Calculated properties

At the r2SCAN molecular dynamics level, the recoil ejection of HfCl4 from the surface of clean amorphous HfO<sub>2</sub> after replacing O with 2 Cl at 7.5 nm⁻² (kick along the outward normal to the group HfCl4 as a whole with ligands that it shared with its neighbours, which has 2 Hf-Cl and 1 Cl-Hf bonds to the surface and whose Hf lies 1.39 Å below the highest atom, 1.19 nm² cell at 0 K) (remark: not checked against measurements; a learned potential made the glass) shows an estimated outward kinetic energy of the ejected HfCl<sub>4</sub> after a recoil of 5.693 eV of 0.73 eV.